Calculated properties

formula  space group  method  bulk modulus K [GPa]
LiInCr₄S₈  F4̄3m  DFT (r2SCAN)  78
Ni₃GeS  Pnma  r2SCAN+rVV10  131
ZrSnO₃  R3̄  DFT (r2SCAN)  30
Na₂Sr₂Ag₁₅  R3̄m  DFT (r2SCAN)  68
Zn2SiSe4  I-4  r2SCAN+rVV10  50
CoBe₄  I4/m  DFT (r2SCAN)  156
La₃AgO  Cmcm  r2SCAN+rVV10  60
CaLaN₄  I4₁/amd  DFT (r2SCAN)  111
CaMg₁₄MnO₁₆  P4/mmm  r2SCAN+U  161
YAu₃Ga₂  C2/m  DFT (r2SCAN)  107
Ba₂CuScO₄  P4/mmm  r2SCAN+U  97
MgAl₂Si₂  P3̄m1  DFT (r2SCAN)  70
Fe15GaGe4  P4/mmm  DFT (r2SCAN)  164
Ta₂Ni₃Ga  P6₃/mmc  DFT (r2SCAN)  220
CaY₂Te₃  P3̄m1  r2SCAN+rVV10  57
Cd₃In₂S₆  Cm  r2SCAN+rVV10  38